Computed values

[ωB97X-D3(BJ)] pre-reaction complex of the gas-phase ligand exchange WH(O)F3 + AlH3 → WH2(O)F2 + AlH2F, multiplicity: singlet: entropy at 298 K and 1 bar relative to the separated reactants = -156.7 J/(mol K), W-Al distance (additional bond between the two reactants) = 2.83 Å, W-Al Mayer bond order (additional bond between the two reactants) = 0.23, O-Al distance (additional bond between the two reactants) = 1.82 Å, O-Al Mayer bond order (additional bond between the two reactants) = 0.72, total Hirshfeld charge on the first reactant's atoms = -0.05 e